Q: What does r2SCAN meta-GGA give for Cr substituting for Si at the 90° Shockley partial in Si [Fd-3m, #227] (Burgers vector 1/6⟨112⟩, line along ⟨110⟩, glide plane (111), core structure: glide set, with the single-period reconstruction, one defect per 15.4 Å of line) (remark: this method missed its lab check)?
A: The dislocation binding energy with the Fermi level at the middle of the band gap, positive if attractive, defect charge 0 in the bulk and -1 at the dislocation core is 1.14 eV, the E<sub>b</sub> to the dislocation (q = 0, E<sub>b</sub> > 0 attractive) is 1.02 eV and the E<sub>b</sub> to the dislocation (q = -1, E<sub>b</sub> > 0 attractive) is 1.52 eV.

Task: estimate the dielectric-dependent r²SCAN hybrid on r²SCAN geometries result for lithium interstitial at the 90-degree C-core basal-plane Shockley partial in SiC [P6<sub>3</sub>mc, #186] (4H polytype, Burgers vector 1/3⟨1-100⟩, line along ⟨11-20⟩, glide plane (0001), core structure: glide set, with the single-period reconstruction, one defect per 12.3 Å of line) (remark: the same calculation in r2SCAN missed its lab check in Si; the clean core has a lower form, which was corrected for).
Answer: E<sub>b</sub> to the dislocation (q = +1, E<sub>b</sub> > 0 attractive) 0.85 eV